Simulation summary

At the TPSS level, PtRh3Sr2 (space group No. 166) (pressure: 2.5 GPa) shows a density of states within about 0.2 eV of the Fermi level of 0.849 states/eV per atom.
At the PBEsol level, AlAgSr (space group No. 189) shows a density of states within about 0.2 eV of the Fermi level of 0.546 states/eV per atom, a shear modulus (Hill average) of 25.31 GPa, a Young's modulus (Hill average) of 64.49 GPa, an elastic constant C11 of 69.05 GPa, an elastic constant C12 of 30.67 GPa and an elastic constant C13 of 35.09 GPa.
At the rev-vdW-DF2 level, AlPtCuTi (space group No. 216) shows a density of states within about 0.2 eV of the Fermi level of 0.417 states/eV per atom and a mean Fermi velocity of 2.590 10⁵ m/s.
At the r2SCAN level, Fe2Si (space group P-3m1) shows a density of states within about 0.2 eV of the Fermi level of 0.367 states/eV per atom, a spin polarisation near the Fermi level of 66.29 % and a largest spin moment on one atom of 2.755 μB.
According to r2SCAN, Al4Pd3AgSr2 (space group No. 115) has a density of states within about 0.2 eV of the Fermi level of 0.531 states/eV per atom.
At the PBEsol level, Au3Lu2Y (space group No. 123) (constrained to the YSc2Au3 lattice) shows a density of states within about 0.2 eV of the Fermi level of 0.516 states/eV per atom.
At the r2SCAN level, Y5PAs4 (space group No. 71) (+0.8% (001) biaxial strain) shows a density of states within about 0.2 eV of the Fermi level of 0.073 states/eV per atom, an energy relative to the unstrained cell of 1.639 meV/atom and a mean in-plane stress, positive in tension of 1.378 GPa.
At the LDA level, ZrHfBa2Sb4 (space group No. 10) shows a density of states within about 0.2 eV of the Fermi level of 0.222 states/eV per atom.
At the WC level, Bi2RuAlO6 (space group R-3) shows a density of states within about 0.2 eV of the Fermi level of 0.458 states/eV per atom, a spin polarisation near the Fermi level of -85.95 % and a largest spin moment on one atom of 0.693 μB.
According to PBEsol, cobalt arsenic sulfide (space group No. 10) has a density of states within about 0.2 eV of the Fermi level of 0.448 states/eV per atom and an energy relative to the Pca21 structure of 127.8 meV/atom.
At the LDA level, NiPd4Ru4 (space group No. 139) shows a density of states within about 0.2 eV of the Fermi level of 1.471 states/eV per atom.
According to PBEsol, Cd5Ir2Ba (space group No. 71) has a density of states within about 0.2 eV of the Fermi level of 0.453 states/eV per atom.
At the SCAN level, Zn2NiSc3 (space group No. 164) (pressure: 12 GPa) shows a density of states within about 0.2 eV of the Fermi level of 0.585 states/eV per atom.
At the AM05 level, Bi2SnTi6 (space group No. 189) (remark: doubtful: the average over energy may be far from the value at the Fermi level itself, and can even change the other way) shows a density of states within about 0.2 eV of the Fermi level of 0.781 states/eV per atom.
At the r2SCAN+SOC level, L12 AgCu3 shows a density of states within about 0.2 eV of the Fermi level of 0.327 states/eV per atom.
At the vdW-DF2 level, Al4ZrTa (space group No. 216) shows a density of states within about 0.2 eV of the Fermi level of 0.469 states/eV per atom.